Q: What does r²SCAN + Landauer transport give for the Al impurity in a Σ3(110) twist boundary of BCC Mo (substituting for Mo, 1.19 solute atoms per nm²) (remark: this method missed its lab check on pure metals' clean boundaries; the solute hardly binds there; the solute's site lies off the boundary plane; may not be converged)?
A: The solute contribution to the specific grain boundary resistance is 0.13 fΩ m², the resistance-area product is 0.890 fΩ m², the mean electron reflectance is 50.7 % and the specific Landauer conductance (per unit area) is 0.5699 ×10¹⁵ S/m².

Q: What does optB88-vdW//rev-vdW-DF2 give for SiClF₃ on Si-terminated tetragonal WSi₂(112) (remark: the same calculation in rev-vdW-DF2 missed its lab check)?
A: The adsorption energy ΔE_ads (exothermic negative) is -0.36 eV and the E_f (vs. HF(g), SiH₄(g), HCl(g), H₂(g)) is -5.18 eV.

Task: estimate the r2SCAN result for the Σ85 (760)[001] symmetric tilt grain boundary in fcc Cu (remark: a lower structure may exist; may depend on the cell's size).
Answer: shortest copper-copper distance 2.29 Å

Task: estimate the r²SCAN-D4//ωB97X-D3(BJ) result for the gas-phase dissociation AcOMe → CH3C(O)OCH2 + H (parent molecule: methyl acetate) (remark: not checked against measurements; a structure keeps a stray imaginary mode).
Answer: BDE at 0 K 3.95 eV

Task: estimate the r²SCAN+rVV10 result for the reaction Hf-O + NH3 → Hf-NH2 + H-O of one molecule with one Hf-O bond in amorphous HfSiO4 (at one 1.97 Å bond picked for a low transition state and for a low product, with the attacked Hf bonded to 6 O, and the leaving O to 2 Hf at an angle of 107° to the bond, at the transition state) (remark: a learned potential made the glass; other bonds change too; the attacked bond doesn't fully break).
Answer: ν_imag (rest of the glass frozen) 693 1/cm, distance between the attacked Hf and the leaving O 2.04 Å, separation between the Hf under attack and the incoming molecule's N 3.37 Å, separation between the incoming molecule's N and the transferred H 1.57 Å and distance between the leaving O and the transferred H 1.10 Å

Task: estimate the rev-vdW-DF2 on r²SCAN+rVV10 geometries result for single Pd atom on free-standing ML 1H-MoS₂ with a pair of nearest-neighbour vacant S columns (remark: not checked against measurements).
Answer: ΔE‡ for passage through the sheet, relative to the landing site 2.52 eV

Task: estimate the r2SCAN result for the C54 TiSi2(001) / 7.7 C atoms per nm² / bcc Mo(110) junction (listed from the bottom up, matched at 4:11 surface cells, strained by up to 2%, each crystal's close-packed rows turned from the last one's by 13°, with a the shortest axis and c the longest) (remark: an idealized interface; a lower structure may exist).
Answer: mean Bader partial charge of C in the interlayer -1.50 e, nearest-neighbor C-Si distance (shortest) 2.92 Å, nearest-neighbor C-Ti distance (shortest) 2.21 Å and nearest-neighbor C-Mo distance (shortest) 2.01 Å

Q: What does RPBE give for a regular In-O bond near the interface of amorphous Al2O3 on amorphous In3GaZn2O8 (1.7 Å into the amorphous In3GaZn2O8 from interface 1, total charge 0, reaction: In-O + H2 → In-H + H-O) (remark: one path at one site in one model; may include a change elsewhere in the stack; not checked against measurements)?
A: The energy of the reaction-path starting point relative to the neutral site and H₂ at infinite separation is 1.26 eV.